First-principles data

interstitial C at the asymmetric 52.2° grain boundary (3 -4 0)/(2 -11 10) (Σ75) in CsCl-type RuAl, site ranked 3 of 125 from the most stable by a learned potential, 0.75 solute atoms per nm²
functional: PBEsol
remark: not checked against measurements
impurity segregation energy measured from its most stable position in bulk RuAl (negative if trapped): -1.44 eV